Simulation summary

r2SCAN+rVV10 predicts that the (001) surface of CuAu-I ordered InGaAs2 (P-4m2) (ending in half a plane of In over As, from the bulk band edges) has an E_vac − E_VBM of 4.53 eV.

DFT (r2SCAN) gives the Pd7Ga3(11-2) surface (No. 12) (outermost layer Pd2Ga, subsurface Pd) a directionally averaged tensile surface stress of 1.9 N/m.

DFT (r2SCAN) gives a configurationally random alloy of Si2.833Te0.167N4 (No. 176) a formation energy of -1.08 eV atom⁻¹.

r2SCAN with HSE06 band edges predicts that a F-on-O substitution (F_O) in PX-phase lead titanate (site multiplicity 8, Wyckoff letter h, frac. coords 0.26 0.55 0) (remark: further charges may be stable) has a photoluminescence linewidth at 300 K for recombination of a valence-band hole with the defect in charge state 0 of 0.61 eV.

DFT (r2SCAN) gives the thiospinel nickel cobalt sulfide(110) surface (outermost layer half a layer of S, subsurface half a layer of Co, half a layer of S and NiCoS2) a γ_surf of 1.18 J/m².

r2SCAN+U gives a (01-1)-oriented surface of Na2MnP2O7 (sodium manganese pyrophosphate) (No. 2) (outermost layer NaO, subsurface O, from the bulk band edges) an E_vac − E_VBM of 5.89 eV.

DFT (r2SCAN) predicts that a random alloy of Zr0.5Hf0.5 (P63/mmc) has an E_mix of 2.8 meV atom⁻¹, an interaction parameter Ω of 0.011 eV per shared site, a ρ of 9.77 g/cm³ and a deviation from Vegard's law, (V − V_Vegard)/V_Vegard of 0.0 %.

CCSD(T) embedded in RPA+ predicts that Pt_i migration in ZnO (zinc oxide) (q=0) (remark: this method missed its lab check) has a migration barrier in the (0 0 1) plane of 1.38 eV.

hybrid DFT (HSE06) predicts that the La3MnGaS7(10-10) surface (No. 173) (outermost layer half a layer of Mn, subsurface S, from the bulk band edges) has an electron affinity χ of 2.36 eV.

r2SCAN+rVV10 gives the (31-2) surface of SrCa4Se5 (C2/m) (ending in SrCa4Se5 over SrCa4Se5) a γ_surf of 0.55 J/m².

r2SCAN+rVV10 with HSE06 band edges predicts that a Cd vacancy (V_Cd) in MgCd3S4 (No. 215) (remark: further charges may be stable) has an E_ZPL (electron capture, initial charge -1) of 1.16 eV, a structural relaxation energy after a defect of charge -1 captures an electron of 0.57 eV, an average phonon energy for electron capture in charge state -1 of 23 meV, a lower-bound estimate of the Huang–Rhys parameter S for electron trapping in charge state -1 of 24.3, a classical barrier for electron capture by multiphonon emission at a center of charge -1 of 0.16 eV and an emission peak energy for radiative electron capture in charge state -1 of 0.60 eV.

hybrid DFT (HSE06) gives a P-on-Si substitution (P_Si) in antifluorite magnesium silicide (remark: further charges may be stable) a (0/1+) level relative to the valence band maximum of 0.56 eV and a (0/1+) level's depth below the conduction band minimum of 0.00 eV.